PBE+D3(BJ) predicts that ordered W₀.₂₅Mo₀.₇₅S₂ in Cm has an a-axis lattice constant of 12.13 Å, a lattice parameter b of 3.153 Å, a lattice parameter c of 10.93 Å, a density ρ of 5.854 g/cm³, an average distance from each atom to its closest neighbor of 2.400 Å and an interaxial angle β in the conventional cell of 98.63 deg.